Simulation summary

rev-vdW-DF2 predicts that a neutral C vacancy in Sc4GeCBi (P21/m) (28-atom cell) has a DOS near E_F (about ±0.4 eV) of 0.749 states/eV per atom.
r2SCAN+SOC predicts that a neutral Zr vacancy (site 1 of 3) in Zr3Nb4N7 (Cm) (42-atom cell) has a DOS near E_F (about ±0.4 eV) of 0.228 states/eV per atom.
GAM gives a neutral vacant nickel site (VNi) (next to 5 Co and 7 Ni) in Co7Ni5 (Pmm2, orthorhombic) (supercell size: 36 atoms) a DOS near E_F (about ±0.4 eV) of 1.130 states/eV per atom, a near-E_F spin polarization of -77.00 %, a total magnetic moment per cell of 46.91 μ_B and a largest on-site spin moment of 1.878 μ_B.
HSE06 gives TiNiPt2Al2 (Pm, monoclinic) (remark: doubtful: the average over energy may be far from the value at the Fermi level itself, and can even change the other way) a DOS near E_F (about ±0.4 eV) of 0.504 states/eV per atom.
AM05 gives hafnium at the tungsten position (HfW) in WAs2 (C2/m, monoclinic) (1 of 12 replaced) a DOS near E_F (about ±0.4 eV) of 0.413 states/eV per atom.
r2SCAN gives scandium at the platinum position (ScPt) in L12 FePt3 (1 of 24 replaced) (remark: not the ground state) a DOS near E_F (about ±0.4 eV) of 0.725 states/eV per atom, a near-E_F spin polarization of -36.28 % and a largest on-site spin moment of 3.583 μ_B.
PBEsol gives hafnium at the tantalum position (HfTa) in TaMoCo5Pt (Amm2, orthorhombic) (1 of 4 replaced) a DOS near E_F (about ±0.4 eV) of 0.899 states/eV per atom, a near-E_F spin polarization of -8.83 %, a total magnetic moment per cell of 7.541 μ_B and a largest on-site spin moment of 0.533 μ_B.
BEEF-vdW predicts that the neutral carbon interstitial (C_i) in Ba4Ag3Cu (Pmm2, orthorhombic) (supercell size: 32 atoms) has a DOS near E_F (about ±0.4 eV) of 0.733 states/eV per atom.
HSE06 gives hafnium at the zirconium position (HfZr) in ZrTi2NiSi4 (Pm, monoclinic) (1 of 4 replaced) a DOS near E_F (about ±0.4 eV) of 0.385 states/eV per atom.
PBEsol gives NiRu8 (I4/mmm) a DOS near E_F (about ±0.4 eV) of 1.028 states/eV per atom.
PBEsol predicts that iron at the tantalum position (FeTa) (site 3 of 3) in alpha-Ta5Si3 (I4/mcm, tetragonal) (5% Fe doping) has a DOS near E_F (about ±0.4 eV) of 0.402 states/eV per atom, a near-E_F spin polarization of -5.88 %, a total magnetic moment per cell of 2.835 μ_B and a largest on-site spin moment of 2.315 μ_B.
TM predicts that scandium at the gold position (ScAu) in B11 TiAu (1 of 16 replaced) has a DOS near E_F (about ±0.4 eV) of 0.724 states/eV per atom.